Relaxed structures from a DFT study of the aqueous half-reaction [NiF4(H2O)2]⁻ + e⁻ ⇌ [NiF4(H2O)2]²⁻

They can include metastable forms and fragments. Learned potentials proposed many of the starting structures.

A dissolved species (4 F, 4 H, 1 Ni and 2 O atoms, charge -1, doublet), relaxed in B3LYP-D4 in a continuum of water:
11
pbc="F F F"
Ni 0.001 -0.002 0.001
F -0.411 -1.785 0.014
F 1.603 -0.374 0.804
F 0.414 1.781 -0.015
F -1.601 0.37 -0.801
O 0.901 -0.24 -1.947
O -0.897 0.235 1.949
H -0.234 -0.035 2.606
H 0.25 0.056 -2.605
H 0.998 -1.193 -2.112
H -1.023 1.186 2.105

A dissolved species (4 F, 2 H, 1 Ni and 1 O atoms, charge -1, doublet), relaxed in B3LYP-D4 in a continuum of water:
8
pbc="F F F"
Ni 0.716 -0.24 0.27
F -0.033 -1.871 0.53
F 1.176 -0.727 -1.414
F 0.462 0.141 2.024
F 1.714 1.263 0.093
O -1.05 0.669 -0.32
H -1.176 0.543 -1.277
H -1.809 0.224 0.095

A dissolved species (4 F, 4 H, 1 Ni and 2 O atoms, charge -1, doublet), relaxed in B3LYP-D4 in a continuum of water:
11
pbc="F F F"
Ni -0.155 0.036 0.106
F -1.358 1.379 0.417
F 0.717 1.106 -1.1
F 1.044 -1.31 -0.217
F -1.015 -1.03 1.32
O 1.118 0.804 1.673
O -1.417 -0.729 -1.469
H 1.697 0.087 1.983
H 1.722 1.444 1.261
H -1.078 -1.606 -1.715
H -1.278 -0.182 -2.26

A dissolved species (4 F, 2 H, 1 Ni and 1 O atoms, charge -1, doublet), relaxed in B3LYP-D4 in a continuum of water:
8
pbc="F F F"
Ni -0.485 -0.28 -0.575
F -0.293 -2.076 -0.423
F -0.88 1.452 -0.943
F 0.75 -0.267 -1.9
F -1.873 -0.343 0.59
O 0.904 0.159 0.896
H 0.444 0.419 1.713
H 1.433 0.936 0.644

A dissolved species (4 F, 4 H, 1 Ni and 2 O atoms, charge -1, doublet), relaxed in B3LYP-D4 in a continuum of water:
11
pbc="F F F"
Ni 0.209 0.301 0.603
F -1.393 1.062 0.947
F 0.178 -0.664 2.296
F 1.096 1.806 1.236
F 1.774 -0.464 0.116
O -0.759 -1.317 -0.135
O 0.112 1.168 -1.366
H -0.799 1.159 -1.704
H -0.909 -1.849 0.669
H -0.129 -1.838 -0.664
H 0.621 0.635 -1.998

A dissolved species (4 F, 2 H, 1 Ni and 1 O atoms, charge -1, doublet), relaxed in B3LYP-D4 in a continuum of water:
8
pbc="F F F"
Ni -0.306 -0.511 0.262
F -1.524 0.414 -0.902
F -0.697 0.473 1.726
F 0.373 -1.58 -1.025
F -1.375 -1.846 0.839
O 1.171 0.704 -0.07
H 0.949 1.618 0.184
H 1.409 0.73 -1.015

A dissolved species (4 F, 4 H, 1 Ni and 2 O atoms, charge -1, doublet), relaxed in B3LYP-D4 in a continuum of water:
11
pbc="F F F"
Ni -0.198 0.263 -0.621
F -1.526 0.101 -1.904
F 0.631 -1.225 -1.233
F 0.972 1.436 -1.659
F -1.047 1.676 0.124
O 1.221 0.416 0.802
O -1.311 -1.015 0.719
H 1.83 1.065 0.402
H -1.528 -0.534 1.535
H -0.769 -1.768 1.008
H 1.725 -0.417 0.827

A dissolved species (4 F, 4 H, 1 Ni and 2 O atoms, charge -1, doublet), relaxed in B3LYP-D4 in a continuum of water:
11
pbc="F F F"
Ni -0.221 0.045 -0.785
F -1.841 -0.367 -1.698
F 0.705 0.573 -2.358
F 0.369 -1.65 -0.943
F -0.764 1.732 -0.465
O -1.135 -0.527 1.009
O 1.509 0.468 0.332
H -1.097 0.191 1.664
H -0.644 -1.264 1.41
H 1.314 1.124 1.023
H 1.806 -0.325 0.81

A dissolved species (4 F, 2 H, 1 Ni and 1 O atoms, charge -1, quartet), relaxed in B3LYP-D4 in a continuum of water:
8
pbc="F F F"
Ni -0.569 -0.384 -0.308
F 0.593 -1.793 -0.423
F -0.339 1.029 -1.449
F -1.954 -1.201 -1.264
F -1.534 -0.077 1.216
O 1.051 0.497 0.851
H 1.876 0.495 0.339
H 0.876 1.434 1.038

A dissolved species (4 F and 1 Ni atoms, charge -1, quartet), relaxed in B3LYP-D4 in a continuum of water:
5
pbc="F F F"
Ni -0.002 0.001 -0.002
F -1.344 -1.169 0.313
F 1.581 -0.784 0.381
F -0.036 0.494 -1.742
F -0.198 1.458 1.049

A dissolved species (4 F, 4 H, 1 Ni and 2 O atoms, charge -1, quartet), relaxed in B3LYP-D4 in a continuum of water:
11
pbc="F F F"
Ni 0.231 0.327 0.656
F -1.536 0.933 0.479
F 0.057 -0.474 2.352
F 0.966 1.909 1.356
F 1.834 -0.502 0.153
O -0.633 -1.454 -0.229
O 0.4 1.205 -1.328
H -0.495 1.265 -1.703
H -0.163 -2.248 0.075
H -1.543 -1.554 0.097
H 0.881 0.592 -1.908

A dissolved species (4 F, 2 H, 1 Ni and 1 O atoms, charge -1, quartet), relaxed in B3LYP-D4 in a continuum of water:
8
pbc="F F F"
Ni 0.039 0.656 0.344
F 0.249 2.103 1.508
F -1.222 -0.229 1.337
F -0.543 1.635 -1.085
F 1.792 0.122 0.366
O -0.184 -1.069 -0.967
H -0.801 -1.681 -0.532
H 0.669 -1.536 -0.973

A dissolved species (4 F, 2 H, 1 Ni and 1 O atoms, charge -1, quartet), relaxed in B3LYP-D4 in a continuum of water:
8
pbc="F F F"
Ni 0.036 0.326 0.678
F 0.843 1.752 -0.136
F -1.759 0.087 0.411
F 1.019 -1.117 1.224
F -0.109 1.115 2.369
O 0.283 -0.59 -1.284
H -0.107 -1.48 -1.3
H -0.206 -0.094 -1.962

A dissolved species (4 F, 4 H, 1 Ni and 2 O atoms, charge -1, quartet), relaxed in B3LYP-D4 in a continuum of water:
11
pbc="F F F"
Ni -0.231 0.021 -0.847
F -1.751 -0.556 -1.792
F 0.56 0.773 -2.379
F 0.702 -1.601 -0.828
F -0.954 1.6 -0.13
O -1.116 -0.816 0.957
O 1.5 0.705 0.29
H -0.475 -1.403 1.392
H -1.267 -0.088 1.582
H 1.859 -0.01 0.841
H 1.173 1.374 0.914

A dissolved species with 12 outer waters (4 F, 28 H, 1 Ni and 14 O atoms, charge -1, doublet), relaxed in B3LYP-D4 in a continuum of water:
47
pbc="F F F"
Ni 0.719 -0.365 0.275
F 0.077 1.364 0.516
F 1.773 0.176 -1.103
F 1.348 -2.109 0.057
F -0.313 -0.939 1.654
O 2.275 0.117 1.616
O -0.883 -0.723 -1.107
H 2.86 -0.672 1.714
H 2.835 0.825 1.206
H -0.888 -1.704 -1.294
H -0.621 -0.275 -1.954
O -0.418 3.283 -2.634
H -1.12 3.129 -1.95
H -0.793 3.914 -3.266
O -3.669 -3.248 2.106
H -4.636 -3.297 2.067
H -3.454 -2.28 2.033
O 4.685 3.401 2.844
H 5.076 4.252 2.596
H 4.359 3.021 1.997
O -2.059 2.645 -0.551
H -1.323 2.174 -0.103
H -2.706 1.928 -0.723
O 3.545 -2.324 1.559
H 2.756 -2.471 0.989
H 3.393 -2.867 2.347
O 0.181 0.642 -3.212
H -0.071 1.59 -3.117
H 0.95 0.546 -2.612
O -2.977 -0.627 1.911
H -3.28 -0.318 1.029
H -2 -0.688 1.816
O -3.428 0.211 -0.719
H -2.556 -0.201 -0.938
H -4.068 -0.174 -1.336
O -0.606 -3.365 -1.347
H -1.257 -3.846 -0.778
H 0.174 -3.197 -0.78
O 3.712 2.204 0.537
H 3.014 2.698 0.038
H 4.366 1.933 -0.125
O 1.484 3.423 -0.455
H 1.075 3.539 -1.335
H 0.971 2.675 -0.073
O -2.442 -4.734 0.169
H -2.919 -4.186 0.844
H -3.138 -5.078 -0.412

A dissolved species with 12 outer waters (4 F, 28 H, 1 Ni and 14 O atoms, charge -1, doublet), relaxed in B3LYP-D4 in a continuum of water:
47
pbc="F F F"
Ni 0.804 -0.613 -0.044
F -0.348 0.833 -0.148
F 1.725 -0.005 -1.53
F 1.913 -2.049 0.081
F -0.1 -1.211 1.449
O 2.078 0.497 1.227
O -0.425 -1.703 -1.34
H 2.972 0.083 1.191
H 2.195 1.439 0.927
H -0.934 -2.444 -0.907
H -1.105 -1.151 -1.804
O -0.196 -3.83 2.018
H -0.641 -3.914 2.875
H -0.075 -2.862 1.885
O -2.982 0.37 0.718
H -2.665 0.439 1.645
H -2.15 0.446 0.212
O 4.35 -1.052 0.834
H 4.569 -0.612 -0.019
H 3.612 -1.647 0.588
O 2.203 3.113 0.501
H 2.001 3.063 -0.464
H 1.337 3.275 0.929
O -1.434 0.511 3.099
H -0.889 -0.119 2.579
H -1.075 1.385 2.849
O -1.842 -3.704 -0.231
H -2.646 -3.201 0.046
H -1.346 -3.875 0.601
O -4.001 -2.154 0.494
H -3.645 -1.23 0.546
H -4.697 -2.121 -0.179
O -1.184 2.254 -2.265
H -1.794 2.948 -1.972
H -0.881 1.81 -1.442
O -0.357 2.823 1.697
H -1.076 3.439 1.488
H -0.404 2.13 1.003
O -2.309 -0.268 -2.728
H -2.035 0.675 -2.661
H -3.152 -0.315 -2.252
O 4.428 0.185 -1.666
H 4.627 1.134 -1.639
H 3.447 0.134 -1.64
O 1.681 2.636 -2.189
H 1.716 1.674 -1.999
H 0.732 2.786 -2.364
